First-principles data

With r2SCAN, we obtain for Ho2Au (Pnma) (remark: metallic, and in good metals electrons carry most of the heat) a bulk over shear modulus of 2.75, a longitudinal sound speed of 3.02 km/s, a transverse sound speed of 1.50 km/s, a mean sound speed of 1.68 km/s, a Debye temperature of 170 K and a minimum lattice thermal conductivity of 0.39 W/(m K).
Calculations on AlAu4La (Cmmm, #65) with r2SCAN (remark: metallic, and in good metals electrons carry most of the heat) yield a bulk over shear modulus of 3.23, a longitudinal sound speed of 3.57 km/s, a transverse sound speed of 1.67 km/s, a mean sound speed of 1.88 km/s, a Debye temperature of 205 K and a minimum lattice thermal conductivity of 0.51 W/(m K).
With r2SCAN, we obtain for GaIn2Ca8 (C2/m, #12) (remark: metallic, and in good metals electrons carry most of the heat) a bulk over shear modulus of 1.40, a longitudinal sound speed of 4.33 km/s, a transverse sound speed of 2.62 km/s, a mean sound speed of 2.89 km/s, a Debye temperature of 270 K and a minimum lattice thermal conductivity of 0.52 W/(m K).
Calculations on GaCuAg2Se4 (I-4, #82) with r2SCAN (remark: metallic, and in good metals electrons carry most of the heat) yield a bulk over shear modulus of 7.01, a longitudinal sound speed of 3.55 km/s, a transverse sound speed of 1.23 km/s, a mean sound speed of 1.40 km/s, a Debye temperature of 145 K and a minimum lattice thermal conductivity of 0.40 W/(m K).
Calculations on SnAl2Pd8 (C2/m, #12) with r2SCAN (remark: metallic, and in good metals electrons carry most of the heat) yield a bulk over shear modulus of 3.70, a longitudinal sound speed of 4.61 km/s, a transverse sound speed of 2.06 km/s, a mean sound speed of 2.32 km/s, a Debye temperature of 279 K and a minimum lattice thermal conductivity of 0.79 W/(m K).
Calculations on In2Co2Y2C (C2/m, #12) with r2SCAN (remark: metallic, and in good metals electrons carry most of the heat) yield a bulk over shear modulus of 2.65, a longitudinal sound speed of 4.33 km/s, a transverse sound speed of 2.17 km/s, a mean sound speed of 2.44 km/s, a Debye temperature of 272 K and a minimum lattice thermal conductivity of 0.68 W/(m K).
Calculations on VSbO2F6 (P-1, #2) with r2SCAN+rVV10 yield a bulk over shear modulus of 1.15, a longitudinal sound speed of 2.97 km/s, a transverse sound speed of 1.89 km/s, a mean sound speed of 2.07 km/s, a Debye temperature of 264 K and a minimum lattice thermal conductivity of 0.68 W/(m K).
Calculations on IrRh3La2Si4 (P-4m2, #115) with r2SCAN (remark: metallic, and in good metals electrons carry most of the heat) yield a bulk over shear modulus of 2.63, a longitudinal sound speed of 5.28 km/s, a transverse sound speed of 2.65 km/s, a mean sound speed of 2.98 km/s, a Debye temperature of 341 K and a minimum lattice thermal conductivity of 0.87 W/(m K).
With r2SCAN, we obtain for KNO2 (P21/c) a bulk over shear modulus of 2.41, a longitudinal sound speed of 3.31 km/s, a transverse sound speed of 1.71 km/s, a mean sound speed of 1.92 km/s, a Debye temperature of 219 K and a minimum lattice thermal conductivity of 0.55 W/(m K).
Calculations on La2Pt3Al9 (C2/c) with r2SCAN (remark: metallic, and in good metals electrons carry most of the heat) yield a bulk over shear modulus of 1.58, a longitudinal sound speed of 5.41 km/s, a transverse sound speed of 3.17 km/s, a mean sound speed of 3.51 km/s, a Debye temperature of 401 K and a minimum lattice thermal conductivity of 0.96 W/(m K).
With r2SCAN, we obtain for Cu2MgP2O8 (P1, #1) a bulk over shear modulus of 1.82, a longitudinal sound speed of 6.29 km/s, a transverse sound speed of 3.55 km/s, a mean sound speed of 3.95 km/s, a Debye temperature of 529 K and a minimum lattice thermal conductivity of 1.5 W/(m K).
With r2SCAN, we obtain for ZnCuP2O7 (P-1, #2) a bulk over shear modulus of 2.36, a longitudinal sound speed of 6.83 km/s, a transverse sound speed of 3.55 km/s, a mean sound speed of 3.98 km/s, a Debye temperature of 535 K and a minimum lattice thermal conductivity of 1.6 W/(m K).
With r2SCAN, we obtain for Pt5Ni4 (I4/mmm, #139) (remark: metallic, and in good metals electrons carry most of the heat) a bulk over shear modulus of 2.53, a longitudinal sound speed of 4.61 km/s, a transverse sound speed of 2.35 km/s, a mean sound speed of 2.63 km/s, a Debye temperature of 329 K and a minimum lattice thermal conductivity of 0.91 W/(m K).
With r2SCAN, we obtain for Ta2Ni21B6 (Fm-3m) (remark: metallic, and in good metals electrons carry most of the heat) a bulk over shear modulus of 2.60, a longitudinal sound speed of 6.38 km/s, a transverse sound speed of 3.22 km/s, a mean sound speed of 3.61 km/s, a Debye temperature of 503 K and a minimum lattice thermal conductivity of 1.6 W/(m K).
Calculations on ReInBa2O6 (Fm-3m, #225) with r2SCAN yield a bulk over shear modulus of 2.63, a longitudinal sound speed of 5.51 km/s, a transverse sound speed of 2.77 km/s, a mean sound speed of 3.11 km/s, a Debye temperature of 384 K and a minimum lattice thermal conductivity of 1.1 W/(m K).
With r2SCAN, we obtain for Ag3MnCr2Se6 (C2/m) (remark: metallic, and in good metals electrons carry most of the heat) a bulk over shear modulus of 3.82, a longitudinal sound speed of 3.89 km/s, a transverse sound speed of 1.71 km/s, a mean sound speed of 1.93 km/s, a Debye temperature of 212 K and a minimum lattice thermal conductivity of 0.55 W/(m K).